Calculated properties

Within PET-OMat-S (machine-learned potential), Al3 Co1 Ni2 Ru2 in R3m (uniaxial strain ε = +1% along [11̄00]) is found to have an energy relative to the unstrained cell of 0.726 meV/atom and a uniaxial stress, positive in tension of 1.821 GPa.
Within PET-OMat-S (machine-learned potential), Ba2 Bi1 Li2 P1 in P6̄m2 is found to have an elastic constant C44 of 24.55 GPa, a Poisson's ratio (Hill average) of 0.210, a longitudinal speed of sound in a polycrystal of 3.522 km/s, a transverse speed of sound in a polycrystal of 2.135 km/s and an elastic Debye temperature of 226.4 K.
Within PET-OMat-S (machine-learned potential), F2 Fe2 O4 Sr3 in I4/mmm is found to have an elastic constant C44 of 16.82 GPa, a Poisson's ratio (Hill average) of 0.312, a longitudinal speed of sound in a polycrystal of 5.176 km/s, a transverse speed of sound in a polycrystal of 2.708 km/s and an elastic Debye temperature of 365.4 K.
Cd2 Ga1 Li1 Te4 in I4̄2m was studied in MACE-MPA-0+D3(BJ) (machine-learned potential), where its energy of formation equals -0.47 eV per atom.
Br6 Rb1 Ta1 in R3̄m (at the lattice parameters of RbTaCl₆) was studied in LDA, where its hole mass (harmonic mean over directions) equals 1.162 m_e.
Within WC, Mg4La2PtAg in Amm2 is found to have a theoretical band gap of 0.00 eV.
Ni8N in Fm-3m (+1.5% uniaxial strain along [001]) was studied in PBEsol, where its volume equals 10.1 Å³ per atom.
As1 Ga1 Ni5 in P4/mmm was studied in r2SCAN, where its volume equals 11.9 Å³ per atom.
S4 Te2 V1 W2 in P3m1 was studied in HSE06+D3(BJ) (remark: doubtful: it includes the strain energy of another functional's geometry), where its energy of formation equals -0.69 eV per atom.
Co2 Ga1 Hf2 Pt2 Zn1 in P4̄m2 was studied in PBEsol, where its density of states within about 0.2 eV of the Fermi level equals 0.654 states/eV per atom, its spin polarisation near the Fermi level equals -21.25 % and its largest spin moment on one atom equals 0.988 μB.
Within LDA, Bi1 Na1 S2 in P4/mmm is found to have a volume of 22.0 Å³ per atom.
Within LDA, P1 Ta1 in I4₁md (-1.5% equibiaxial strain in (100)) is found to have a reflectance at 589 nm of 48.78 %, a refractive index at 589 nm of 4.160, an extinction coefficient at 589 nm of 2.421, a refractive index at 193 nm of 2.561 and an extinction coefficient at 193 nm of 2.646.